DFT results

formula  space group  system  method  remark  result
Cu<sub>2</sub>MgO<sub>5</sub>Zn<sub>2</sub>  #160  with the lattice vectors of MgCd<sub>2</sub>Zn<sub>2</sub>O<sub>5</sub>  SevenNet-l3i5 (machine-learned potential)  without LO-TO splitting  top zone-centre optical mode 398 cm^-1
AsAu<sub>2</sub>S<sub>4</sub>Sb  #1  under biaxial strain of -3% in the (010) plane, other dimensions fixed  LAK  -  calculated band gap 1.25 eV